First-principles data

[r2SCAN meta-GGA] PtRh₂ScB (P4/mmm, tetragonal): interband ε2 (3 eV) = 17, interband ε2 (5 eV) = 7.8
[r²SCAN+rVV10] AuGeBi (C2, monoclinic): interband ε2 (0.5 eV) = 32, interband ε2 (0.75 eV) = 26, interband ε2 (1 eV) = 25, interband ε2 (1.25 eV) = 33, interband ε2 (1.5 eV) = 51, interband ε2 (2 eV) = 35
[r2SCAN meta-GGA] Al₃Zr₄C₆ (P6₃/mmc, hexagonal): interband ε2 (3 eV) = 7.5, interband ε2 (5 eV) = 9.0
[r2SCAN meta-GGA] Be₆Cu₆Ti (Immm, orthorhombic): interband ε2 (3 eV) = 12, interband ε2 (5 eV) = 7.5
[r2SCAN meta-GGA] In₅PtPdBa (Imm2, orthorhombic): interband ε2 (3 eV) = 9.3, interband ε2 (5 eV) = 4.9
[r2SCAN meta-GGA] Au₅AgNb₄ (P4/mmm, tetragonal): interband ε2 (0.5 eV) = 85, interband ε2 (0.75 eV) = 56, interband ε2 (1 eV) = 36, interband ε2 (1.25 eV) = 33, interband ε2 (1.5 eV) = 26, interband ε2 (2 eV) = 17
[r2SCAN meta-GGA] Al₃MoHf₂ (R3̄m, rhombohedral): interband ε2 (0.5 eV) = 52, interband ε2 (0.75 eV) = 53, interband ε2 (1 eV) = 39, interband ε2 (1.25 eV) = 31, interband ε2 (1.5 eV) = 23, interband ε2 (2 eV) = 19
[r2SCAN meta-GGA] InNb4S8 (F-43m): interband ε2 (0.5 eV) = 3.7, interband ε2 (0.75 eV) = 0.95, interband ε2 (1 eV) = 12, interband ε2 (1.25 eV) = 2.1, interband ε2 (1.5 eV) = 5.3, interband ε2 (2 eV) = 4.5
[r2SCAN meta-GGA] Ga₅RuLa (P4/mmm, tetragonal): interband ε2 (3 eV) = 16, interband ε2 (5 eV) = 9.6
[r2SCAN meta-GGA] Mo2Ru3Ga (P4/mmm): interband ε2 (3 eV) = 26, interband ε2 (5 eV) = 11
[r2SCAN meta-GGA] Rh₅TiP (P4/mmm, tetragonal): interband ε2 (0.5 eV) = 59, interband ε2 (0.75 eV) = 49, interband ε2 (1 eV) = 35, interband ε2 (1.25 eV) = 33, interband ε2 (1.5 eV) = 25, interband ε2 (2 eV) = 25
[r2SCAN meta-GGA] CuAu4Si (P4/mmm): interband ε2 (0.5 eV) = 80, interband ε2 (0.75 eV) = 41, interband ε2 (1 eV) = 29, interband ε2 (1.25 eV) = 24, interband ε2 (1.5 eV) = 16, interband ε2 (2 eV) = 7.8
[r2SCAN meta-GGA] PdYGe₃ (P2/m, monoclinic): interband ε2 (3 eV) = 16, interband ε2 (5 eV) = 8.5
[r2SCAN meta-GGA] SnPt₂Sc₄ (P6₃/mmc, hexagonal): interband ε2 (3 eV) = 9.5, interband ε2 (5 eV) = 12
[r²SCAN+rVV10] rock salt neodymium monoselenide: interband ε2 (3 eV) = 1.2, interband ε2 (5 eV) = 6.7
[r2SCAN meta-GGA] Cu₂Pt₂Ge (R3̄m, rhombohedral): interband ε2 (3 eV) = 9.3, interband ε2 (5 eV) = 8.5
[r2SCAN meta-GGA] Ga₃Au₂La₂ (C2/m, monoclinic): interband ε2 (3 eV) = 11, interband ε2 (5 eV) = 7.5
[r2SCAN meta-GGA] In₂Rh₄YLa (P6̄m2, hexagonal): interband ε2 (0.5 eV) = 89, interband ε2 (0.75 eV) = 45, interband ε2 (1 eV) = 36, interband ε2 (1.25 eV) = 32, interband ε2 (1.5 eV) = 30, interband ε2 (2 eV) = 20
[r2SCAN meta-GGA] CuNiNb₂ (P4/mmm, tetragonal): interband ε2 (0.5 eV) = 71, interband ε2 (0.75 eV) = 42, interband ε2 (1 eV) = 40, interband ε2 (1.25 eV) = 39, interband ε2 (1.5 eV) = 29, interband ε2 (2 eV) = 13
[r2SCAN meta-GGA] Ca3Ni6GaB2 (R-3m): interband ε2 (3 eV) = 8.6, interband ε2 (5 eV) = 5.6
[r2SCAN meta-GGA] YFeBN (P4/nmm): interband ε2 (0.5 eV) = 25, interband ε2 (0.75 eV) = 11, interband ε2 (1 eV) = 11, interband ε2 (1.25 eV) = 19, interband ε2 (1.5 eV) = 15, interband ε2 (2 eV) = 11
[r2SCAN meta-GGA] Cu₃LaCa (Cmcm, orthorhombic): interband ε2 (0.5 eV) = 83, interband ε2 (0.75 eV) = 60, interband ε2 (1 eV) = 44, interband ε2 (1.25 eV) = 29, interband ε2 (1.5 eV) = 18, interband ε2 (2 eV) = 7.9
[r2SCAN meta-GGA] ordered ZnGa₀.₅Al₂.₅ (Cmcm, orthorhombic): interband ε2 (3 eV) = 11, interband ε2 (5 eV) = 2.0
[r2SCAN meta-GGA] SnNb₄B₂P (P6̄m2, hexagonal): interband ε2 (3 eV) = 15, interband ε2 (5 eV) = 14